1. a free-standing (011) film of 8 cation layers cut from non-polar orthorhombic (Pbcn) Hf0.5Zr0.5O2, indexed on a 4.9 × 5.7 × 5.2 Å cell, Hf and Zr in alternate planes, with 2 H2O taken up on each face per 38 Å² cell: r2SCAN+rVV10 (remark: not checked against measurements) energy of the parent bulk crystal relative to the bulk monoclinic (P21/c) phase 131.9 meV per cation
2. slab model of the cubic HfO$_2$ (100) surface (Fm-3m, free-standing, 6 cation layers), 2 H$_2$O adsorbed on each surface per 25 Å² cell: r2SCAN+rVV10 (remark: not checked against measurements) energy of the parent bulk crystal relative to the bulk monoclinic (P21/c) phase 203.1 meV per cation